Computed values

- C (Fd-3m), iron interstitial, charge -2: HSE06 (partly with r2SCAN force constants) + T-matrix (remark: not checked against measurements; from a small supercell, whose images affect the defect strongly) phonon-scattering resonance frequency f_res 8.1 THz
- perovskite modification of CaTiO3, (111) film at +2% biaxial strain, space group Pc: r2SCAN+rVV10 (remark: not checked against measurements) strain-induced energy change ΔE from the zero-stress state 39.0 meV per formula unit, average biaxial stress (+ tensile, − compressive) 5.6 GPa
- reaction CH2NH2* → CHNH2* + H* on MnP-type RhSi(011): non-spin-polarized r2SCAN+rVV10//rev-vdW-DF2 (remark: the same calculation in rev-vdW-DF2 missed its lab check; these minima needn't be the lowest) forward barrier height from the neighboring reactant-side minimum to the saddle point 0.879 eV, ETS − E(local minimum just after the TS) 0.242 eV
- OH-terminated α-cristobalite SiO2(101) bearing 4.9 single Si–OH groups per square nanometer, adsorbed product of the step O-Hf(NEt2)3* → O-HfH(NEt2)2* + EtN=CHMe (earlier: Hf(NEt2)4 binds at O-H and loses NEt2 as HNEt2), coverage 0.61 per nm²: r2SCAN on r2SCAN+rVV10 geometries (remark: the product may have lower forms) vacuum level with the adsorbate relative to that of the adsorbate-free surface -0.36 eV